PBEsol on HSE06 geometries run on w-aluminum nitride, Ge–Zn complex (Ge_Al–Zn_Al), charge +1, spin 1/2, about C1 symmetry, nucleus: Al with 4 N at 1.87 to 1.90 Å, 1.9 Å from the atom with the most spin, the lower in isotropic coupling's size of 2 such (remark: the isotropic part lacks core polarization) finished: ²⁷Al isotropic hyperfine coupling constant = -15.1 MHz, ²⁷Al anisotropic hyperfine constant b (A∥ = a + 2b) = 0.53 MHz